Computed values

Crystal, System, Functional, Remark, Shortest bond length Si-N [Å], Longest bond length Si-N [Å], Bond length Si-Cl (to the adsorbate) [Å]
bare (10-10) β-Si3N4, "surface Si atom (bonded to 3 N, and to Cl of the adsorbate; 0.4 Å above the adsorbate-free surface's top heavy atom) beside reacted HCl (split into Cl (on Si) and H (on N)), coverage 0.76 per nm²", r2SCAN+rVV10, other products may be lower, 1.69, 1.75, 2.04